Simulation summary

- C8H4N8 in P21: r²SCAN+rVV10 bulk modulus B0 14 GPa
- BiAgF4 in I41/amd, #141: r2SCAN meta-GGA bulk modulus B0 83 GPa
- cubic Laves phase Ir2Zr: r2SCAN meta-GGA bulk modulus B0 266 GPa
- Rb2SiH2F4 in C2/m, #12: r2SCAN meta-GGA bulk modulus B0 26 GPa